DFT results

Ca5Ta4O15 in P-3c1 by r2SCANh -> optical dielectric constant 4.06, lowest optical phonon frequency at Γ -119 cm^-1, highest zone-centre phonon wavenumber with the longitudinal-optical (LO) correction 945 cm^-1
ZnBi2O4 in #130 by r2SCANh -> optical dielectric constant 4.96, lowest optical phonon frequency at Γ -73 cm^-1, highest zone-centre phonon wavenumber with the longitudinal-optical (LO) correction 600 cm^-1
MgPb4S5 in #166 by r²SCAN -> optical dielectric constant 11.29
NbTi6Gd9O28 in #6 by HSE06, on the structure from r2SCAN -> optical dielectric constant 4.74